CuGa4Pt (space group No. 123), (1 0 1) face, 6.7 Å slab; HISS+SOC; density of states within about 0.2 eV of the Fermi energy: 0.217 states/eV per atom
Ti2Mo3 (space group C2/m), (100) surface, 6.3 Å film; r2SCAN; density of states within about 0.2 eV of the Fermi energy: 1.203 states/eV per atom
IrRhAl4, (010) film, about 7 Å thick (on the ordered crystal's own axes), with Pt for the outermost Al; HSE06; density of states within about 0.2 eV of the Fermi energy: 0.439 states/eV per atom
AgRu2Y4 (space group No. 166), (10-11) face, 8.2 Å slab; HSE06; density of states within about 0.2 eV of the Fermi energy: 0.568 states/eV per atom
AuCa4Pd2 (space group No. 166); r2SCAN; density of states within about 0.2 eV of the Fermi energy: 0.421 states/eV per atom
Sc6RuGa2 (space group P-62m); LDA; density of states within about 0.2 eV of the Fermi energy: 1.218 states/eV per atom
CoMoNi2, (001) slab, film thickness ca. 8 Å, {0001} surface in the underlying hexagonal setting, Ag substitution at the outermost Co positions; HSE06; density of states within about 0.2 eV of the Fermi energy: 0.664 states/eV per atom
Y3PtIn3Sn2 (space group P-62m), (10-10) surface, 19.5 Å film; PBEsol; density of states within about 0.2 eV of the Fermi energy: 0.429 states/eV per atom
PtS4Se2Ta2 (space group No. 12), 2D slab, 2L; r2SCAN+SOC; density of states within about 0.2 eV of the Fermi energy: 0.152 states/eV per atom
AlGa2Rh4Y (space group No. 166); HSE06; density of states within about 0.2 eV of the Fermi energy: 0.198 states/eV per atom
CoIr2Ru3 (space group No. 164); LDA; density of states within about 0.2 eV of the Fermi energy: 1.115 states/eV per atom; electron spin polarization in an energy window around EF: -5.39 %; maximum spin magnetic moment on a single atom: 1.129 Bohr magnetons
Ta3TiC2Sn2 (space group P3m1), (11-20) surface, 6.4 Å film; PBEsol; density of states within about 0.2 eV of the Fermi energy: 0.546 states/eV per atom